Simulation summary

When NbP (I41md) (NbAs-type structure, in shear on (001) along [110], other stresses relaxed) is calculated with RPBE (remark: the same calculation in r2SCAN missed its lab check), the ideal shear strength (ISS) taken as the first peak in true stress is 15.8 GPa.

When an ordered alloy with oxygen at a site fraction x = 1/8 on the nitrogen sublattice of aluminium nitride (AlN) (P6₃mc, hexagonal) (wurtzite structure, neutral Al₈N₇O supercell, space group Cm, sheared on (101̄0) along [1̄21̄0], all other stress components relaxed) is calculated with RPBE (remark: not checked against measurements; the structure may change to another form before the highest stress; may be of another magnetic state; the cell distorts with no load, and only one orientation of that was followed; earlier instabilities weren't tested; the guest probably rearranges at a first, lower peak), the ideal shear strength (a later, higher peak of the true stress) is 15.9 GPa.